Computed values

Formula & Space group & Case & Method & Remark & Result \\
\hline
tetragonal ordered Ga$_{0.5}$Al$_{0.5}$Sb & P$\bar{4}$m2 & $\mathrm{C_{Sb}}$, atomically ordered alloy & r2SCAN+rVV10 & - & Bader charge of the C atom (defect charge -1) -2.13 e \\
cubic ordered AlSb$_{0.75}$As$_{0.25}$ & P$\bar{4}$3m & $\mathrm{C_{As}}$, atomically ordered alloy & r2SCAN+rVV10 & - & Bader charge of the C atom (defect charge 0) -2.89 e; Bader charge of the C atom (defect charge -1) -2.89 e \\
interstitial C in a stack of amorphous HfO$_{2}$ sandwiched between TiN(001) electrodes & - & in the terminating plane of the electrode at interface 1, density 8.6×10¹³ cm⁻² & LAK & one site in one model & Bader charge of the C atom -0.77 e \\